Simulation summary

When tetragonal La2Rh5InB2 (space group P4/mbm) is calculated with r2SCAN, the partial DOS of La 5d states at EF per eV and La atom is 0.22, the partial DOS of La 4f states at EF per eV and La atom is 0.028, the partial DOS of Rh 4d states at EF per eV and Rh atom is 0.40, the partial DOS of In 5s states at EF per eV and In atom is 0.038, the partial DOS of In 5p states at EF per eV and In atom is 0.32 and the partial DOS of B 2p states at EF per eV and B atom is 0.19.
We ran r2SCAN on tetragonal La6Co13In (space group I4/mcm) and found that its partial DOS of La 5d states at EF per eV and La atom is 0.55, its partial DOS of La 4f states at EF per eV and La atom is 0.063, its partial DOS of Co 3d states at EF per eV and Co atom is 0.60, its partial DOS of In 5s states at EF per eV and In atom is 0.012 and its partial DOS of In 5p states at EF per eV and In atom is 0.53.
We ran r2SCAN+U on trigonal NiPtGeO6 (space group P-31c) and found that its partial DOS of Ni 3d states at EF per eV and Ni atom is 0.18, its partial DOS of Pt 5d states at EF per eV and Pt atom is 0.44, its partial DOS of Ge 4s states at EF per eV and Ge atom is 0.005, its partial DOS of Ge 4p states at EF per eV and Ge atom is 0.014 and its partial DOS of O 2p states at EF per eV and O atom is 0.29.
When orthorhombic HfCoP (space group Pnma) is calculated with r2SCAN, the partial DOS of Hf 5d states at EF per eV and Hf atom is 0.086, the partial DOS of Co 3d states at EF per eV and Co atom is 0.19 and the partial DOS of P 3p states at EF per eV and P atom is 0.024.
When orthorhombic Mg2VGa3 (space group Cmcm) is calculated with r2SCAN, the partial DOS of V 3d states at EF per eV and V atom is 0.99, the partial DOS of Ga 4s states at EF per eV and Ga atom is 0.055 and the partial DOS of Ga 4p states at EF per eV and Ga atom is 0.29.
When LaPdAgIn (space group R3m) is calculated with r2SCAN, the partial DOS of La 5d states at EF per eV and La atom is 1.38, the partial DOS of La 4f states at EF per eV and La atom is 0.12, the partial DOS of Pd 4d states at EF per eV and Pd atom is 0.41, the partial DOS of Ag 4d states at EF per eV and Ag atom is 0.092, the partial DOS of In 5s states at EF per eV and In atom is 0.031 and the partial DOS of In 5p states at EF per eV and In atom is 1.37.
We ran r2SCAN on orthorhombic VNiGe (space group Pnma) and found that its partial DOS of V 3d states at EF per eV and V atom is 0.26, its partial DOS of Ni 3d states at EF per eV and Ni atom is 0.13, its partial DOS of Ge 4s states at EF per eV and Ge atom is 0.002 and its partial DOS of Ge 4p states at EF per eV and Ge atom is 0.044.
We ran r2SCAN on tetragonal ordered Ni3Sn0.5Si0.5 (space group P4/mmm) and found that its partial DOS of Ni 3d states at EF per eV and Ni atom is 0.61, its partial DOS of Sn 5s states at EF per eV and Sn atom is 0.003, its partial DOS of Sn 5p states at EF per eV and Sn atom is 0.068 and its partial DOS of Si 3p states at EF per eV and Si atom is 0.058.
We ran r2SCAN+rVV10 on AgTa2S4 (space group P-3m1) and found that its partial DOS of Ag 4d states at EF per eV and Ag atom is 0.034, its partial DOS of Ta 5d states at EF per eV and Ta atom is 0.82 and its partial DOS of S 3p states at EF per eV and S atom is 0.10.
We ran r2SCAN+rVV10 on orthorhombic SrAg2GeTe4 (space group I222) and found that its partial DOS of Ag 4d states at EF per eV and Ag atom is 0.023, its partial DOS of Sr 4d states at EF per eV and Sr atom is 0.028, its partial DOS of Ge 4s states at EF per eV and Ge atom is 0.058, its partial DOS of Ge 4p states at EF per eV and Ge atom is 0.008, its partial DOS of Te 5s states at EF per eV and Te atom is 0.001 and its partial DOS of Te 5p states at EF per eV and Te atom is 0.068.
We ran r2SCAN on orthorhombic La2Pt3As (space group Fmmm) and found that its partial DOS of La 5d states at EF per eV and La atom is 0.32, its partial DOS of La 4f states at EF per eV and La atom is 0.037, its partial DOS of Pt 5d states at EF per eV and Pt atom is 0.17, its partial DOS of As 4s states at EF per eV and As atom is 0.005 and its partial DOS of As 4p states at EF per eV and As atom is 0.19.
When orthorhombic Ca2IrPdP2 (space group Pmc21) is calculated with r2SCAN, the partial DOS of Ca 3d states at EF per eV and Ca atom is 0.28, the partial DOS of Ir 5d states at EF per eV and Ir atom is 1.17, the partial DOS of Pd 4d states at EF per eV and Pd atom is 0.26 and the partial DOS of P 3p states at EF per eV and P atom is 0.66.